Computed values

O vacancy close to the GaN(0001)/Al2SiO5 interface, amorphous Al2SiO5 on GaN(000-1) (N face), interface no. 2, 1.1 Å from the interface into the Al2SiO5
functional: TASK
remark: one site in one model; a metastable level in HSE06; the same calculation in HSE06 missed its lab check
trap energy ET − EV for the +1/0 transition, with respect to the GaN valence band: 1.30 eV

Ga vacancy with added 2 H near the interface of SiO2 on the polar faces of GaN, 3.3 Å from the SiO2/Ga-face GaN(0001) interface (interface 1), on the GaN side
functional: DFT-r2SCAN
remark: one site in one model; the same calculation in HSE06 missed its lab check
trap energy ET − EV for the 0/-1 transition, with respect to the GaN valence band: 0.44 eV